Calculated properties

When the etch step (*O)SiF3 + FNO(g) → *ONO + SiF4(g) (FNO breaking the last Si-O back bond; once the site has reacted with 2 HF) on SiO2 (amorphous, F coverage 4.1 nm⁻²) (at the Si that starts bonded to F at 1.56, F at 1.57, F at 1.57 and O at 1.60 Å, whose 1.60 Å bond breaks, 1.45 nm² cell) is calculated with HSE06-D3(BJ)//r²SCAN+rVV10 with a CCSD(T) cluster correction (remark: not checked against measurements; one patch of a glass that a learned potential made; one site of one small amorphous model; the surface is metastable, as it has a lower form), the energy change on adsorption of the intact reactant (negative if bound) is -0.37 eV, the ΔE_rxn with reactants and products at infinite separation is 0.25 eV and the reaction energy before product desorption (relative to isolated reactants) is 0.09 eV.